DFT results

Q: What does TASK give for Si in place of C close to the boundary between the SiO<sub>2</sub> film and the 4H-SiC(1-100) substrate (distance to interface 2 = 0.2 Å, in a-SiO<sub>2</sub>, nearest neighbors 1 × O, 3 × Si) (remark: one site in one model; one charge is only metastable; the same calculation in HSE06 missed its lab check)?
A: The Fermi level above the 4H-SiC VBM at which charge states 0 and -1 have equal formation energy is 3.32 eV and the Fermi level above the 4H-SiC VBM at which charge states -1 and -2 have equal formation energy is 3.66 eV.